Computed values

Q: What does r2SCANh give for Li3LaAs2 (#164)?
A: The theoretical minimum direct band gap is 1.61 eV, the theoretical electronic band gap Eg with SOC included is 1.08 eV, the density is 4.45 g/cm^3 and the energy relative to competing phases is -19 meV per atom.